1. tetragonal K2MgCl2I2 in I4/mmm, No. 139: MN12-SX strong optical absorption onset E_onset at 10 μm⁻¹ 6.015 eV, R(589 nm) 8.054 %, refractive index at 589 nm 1.792, optical extinction coefficient at a wavelength of 589 nm 0.000, refractive index at 193 nm 2.444, optical extinction coefficient at a wavelength of 193 nm 0.234
2. Mn2Ge in P63/mmc: DFT (r2SCAN) magnetic moment per atom 1.95 μB/atom